At the PBEsol+DMFT level, CoAu2In2 (P3m1) shows a maximum PM-phase persistent d-shell moment of 0.911 μB and a maximum instantaneous local moment of a d shell of 1.584 μB.
At the DFT-r2SCAN level, the (10$\bar{1}$0) surface plane of Sn$_2$CuAu (P$\bar{3}$m1) (3.7 Å film) shows an avg. NN distance r$_{NN}$ of 2.635 Å, a film thickness measured between the outermost atomic centers of 2.223 Å and a closest atom–atom distance of 2.558 Å.
At the optB88-vdW level, InPtRhSc (I$\bar{4}$m2) (remark: doubtful: it includes the strain energy of another functional's geometry) shows an E$_f$ of -0.9 eV per atom.
At the r2SCAN+SOC level, CdPt$_5$P (P4/mmm) shows an average DOS within approximately ±0.4 eV of the Fermi level of 0.430 states/eV per atom.
According to DFT-r2SCAN, neutral cobalt on the tungsten site in NiCo$_2$W (P4/mmm) (32-atom cell) (remark: doubtful) has an average DOS within approximately ±0.4 eV of the Fermi level of 0.652 states/eV per atom, a spin polarization ratio near the Fermi energy of -6.26 %, a total spin magnetic moment of the cell of 4.534 μB and a largest local magnetic moment (spin contribution) of 2.142 μB.
At the HISS level, the (001) surface plane of Ni$_2$Fe (Cmcm) (3.5 Å film) (remark: doubtful: the cells may be in different spin or electronic states, so their differences needn't come from the stated change) shows a total magnetic moment per atom of 1.7 μB per atom.
At the DFT-PBEsol level, the (100) surface plane of PdF$_4$ (palladium(IV) fluoride) (Fdd2) (6.9 Å film) shows a computed VBM–CBM gap of 0.0 eV.
According to DFT-r2SCAN, the (110) surface of ScHfCuGa (F-43m) (4.6 Å film) has an avg. NN distance r$_{NN}$ of 2.676 Å, a film thickness measured between the outermost atomic centers of 2.953 Å and a closest atom–atom distance of 2.624 Å.
Measurements on undoped TiS2 (C6, P-3m1) find an optical gap of 0.7 eV (298 K, Ti1+xS2, x near 0). At the DFT-HSE06 level, a lutetium-on-titanium substitution in spinel titanium disulphide (1 in 16) shows a computed largest spacing between adjacent energy levels near the Fermi level of 0.369 eV and a computed ε(lowest unoccupied) − ε(highest occupied) of 0.000 eV.
At the DFT-PBEsol level, a neutral platinum vacancy (11-fold site) in Ga$_4$Pt$_6$La (P$\bar{6}$m2) (33-atom cell) shows an average DOS within approximately ±0.4 eV of the Fermi level of 0.404 states/eV per atom.
At the DFT-r2SCAN level, BeSiP2 (Pmn21) shows an E$_f$ of -0.4 eV per atom.
At the DFT-r2SCAN level, an indium-on-magnesium substitution (site 2 of 2) in Zn$_3$CdMg$_2$Te$_6$ (P1) (1 in 4) shows a substitution energy of 2.0 eV.